DFT results

Formula	Case	Theory	Remark	ΔE_ads relative to the clean surface (positive = weaker adsorption) [eV]
SiHCl3 on the Si-terminated (10-12) surface of NbSi2 precovered with 11.7 F/nm²	cell cross-section 1.53 nm^2	optB88-vdW//rev-vdW-DF2	the same calculation in rev-vdW-DF2 missed its lab check on clean surfaces; the surface itself rearranges; the layer rearranges into a lower form than its reference; an adsorbed state may be short-lived; may include a further rebuilding of the surface	0.00
Ni(iPr-dad)2 adsorbed on Ni/Si-terminated NiSi(111) precovered with 2.6 H per nm²	1.54 nm² cell, iPr-dad: 1,4-diisopropyl-1,4-diazabutadiene	RPBE//rev-vdW-DF2	the same calculation in rev-vdW-DF2 missed its lab check on clean surfaces; it binds differently on the clean surface	-0.34
C6H6 adsorbed on Mo(321) precovered with 16.2 O per nm²	1.11 nm² cell	optB88-vdW//rev-vdW-DF2	the same calculation in rev-vdW-DF2 missed its lab check on clean surfaces; it binds differently on the clean surface	1.45
Al(dmap)(CH3) adsorbed on Al-terminated θ-CuAl2(001) precovered with 3.3 dmap per nm²	1.83 nm² cell, dmap: 1-dimethylamino-2-propoxide	RPBE//rev-vdW-DF2	the same calculation in rev-vdW-DF2 missed its lab check on clean surfaces; the clean surface's cell may differ in width; it binds differently on the clean surface	2.35